Simulation summary

## Co6BGe4 (P63/mmc, #194)
GGA-PBE results
length of lattice vector a: 5.053 Å
lattice constant c: 12.53 Å

## Ba2FeSnO6 (P4/mmm)
GGA-PBEsol results
length of lattice vector a: 4.053 Å
lattice constant c: 7.977 Å
density ρ: 6.910 g/cm³
average nearest-neighbor distance: 2.126 Å
smallest separation between any tin atom and another atom: 2.026 Å

## ordered ReS1.5Se0.5 (P-6m2, #187)
SevenNet-0 (machine-learned potential) results
remark: doubtful: it includes the strain energy of another functional's geometry
E_form: -0.3 eV per atom

## VTa2C3 (P-3m1)
MACE-MPA-0 (machine-learned potential) results
bulk elastic modulus: 328 GPa